When SrIr2O6 (P-31m) is calculated with r2SCAN shifted to the HSE06 gap, the n_∞ is 3.18, the ε_inf is 10.1, the index of refraction n for 589 nm light is 2.57, the static electronic birefringence is 1.648, the optical birefringence at 589 nm is 1.558 and the direct optical absorption onset E_onset at 1 μm⁻¹ is 1.37 eV. When KMg4(PO4)3 (Pnnm) is calculated with r2SCAN shifted to the HSE06 gap, the n_∞ is 1.56, the ε_inf is 2.44, the index of refraction n for 589 nm light is 1.57, the static electronic birefringence is 0.005, the optical birefringence at 589 nm is 0.005 and the ν_d is 86. When Bi4Cu3V2O14 (P-1) is calculated with r2SCAN shifted to the HSE06 gap, the n_∞ is 2.18, the ε_inf is 4.76, the index of refraction n for 589 nm light is 2.24, the static electronic birefringence is 0.131, the optical birefringence at 589 nm is 0.153 and the ν_d is 26. When Tl2HgSnI4 (C2/m) is calculated with r2SCAN+rVV10 shifted to the HSE06 gap, the n_∞ is 2.70, the ε_inf is 7.30, the index of refraction n for 589 nm light is 3.08, the static electronic birefringence is 0.114, the optical birefringence at 589 nm is 0.176 and the direct optical absorption onset E_onset at 1 μm⁻¹ is 2.15 eV.